Compound, Space group, Method, Result
PuSr₂K₂O₆, No. 12, r²SCAN+U, energy above hull (E_hull) 48 meV per atom; crystal density 4.73 g/cm^3
ZnBa₂Ge₂, No. 12, r²SCAN, partial DOS of Ba 5d states at E_F per eV and Ba atom 0.62; partial DOS of Zn 3d states at E_F per eV and Zn atom 0.006; partial DOS of Ge 4s states at E_F per eV and Ge atom 0.024; partial DOS of Ge 4p states at E_F per eV and Ge atom 0.24
PuSe₂IBr, No. 2, r²SCAN+rVV10, principal EFG component V_zz at the I site -16.7 ×10²¹ V/m²; η_Q(I) 0.64; magnitude of the I quadrupole coupling constant 278 MHz; position of the highest-frequency peak in the iodine NQR spectrum 78.0 MHz; principal EFG component V_zz at the Br site 8.52 ×10²¹ V/m²; η_Q(Br) 0.84
Ti₃LaO₇, No. 11, r²SCAN+U, K/G 2.02; compressional wave velocity 7.12 km s⁻¹; transverse acoustic velocity 3.89 km s⁻¹; average speed of sound 4.33 km s⁻¹; characteristic Debye temperature Θ 563 K; amorphous limit of the lattice thermal conductivity 1.6 W/(m K)
C₇H₁₂O₆, No. 4, r²SCAN+SOC, spin splitting ΔE_VB 0.00 meV; SOC-induced conduction-band spin splitting 0.00 meV
Sr2Pt4ZnAl3, P-4m2, r²SCAN, width of the hyperbolic region 0.00 eV; interband ε_2 averaged over 800–2500 nm 38
Sn₂AgSe₃S, No. 166, r²SCAN+rVV10, D(E_F) 0.43 per eV per atom
Pt₂MgBa₃O₉, No. 164, r²SCAN, ΔE_f -1.94 eV/atom
FeNaP₂O₇, No. 14, r²SCAN+U, average Bader volume per Na atom 9.0 Å³; average Bader volume per Fe atom 7.5 Å³; average Bader volume per P atom 2.8 Å³; average Bader volume per O atom 15.3 Å³
Sn₄BiTe₃, No. 139, r²SCAN+rVV10, principal EFG component V_zz at the Bi site -25.8 ×10²¹ V/m²; η_Q(Bi) 0.00; magnitude of the Bi quadrupole coupling constant 263 MHz; position of the highest-frequency peak in the bismuth NQR spectrum 43.9 MHz
VMnLa₂S₆, No. 14, r²SCAN, ħω_p 0.24 eV; rms band velocity at the Fermi level 1.09 ×10⁵ m/s; ρ_0λ product 977 ×10⁻¹⁶ Ω m²; smallest intraband plasma frequency 0.20 eV; maximum plasma frequency 0.26 eV; figure of merit ρλ along the optimal transport axis 834 ×10⁻¹⁶ Ω m²
KReH2Cl8, P-1, r²SCAN+rVV10, hole effective mass at 2° from the a axis 1.9 mₑ; effective mass of holes at 10° to the b-axis 15 mₑ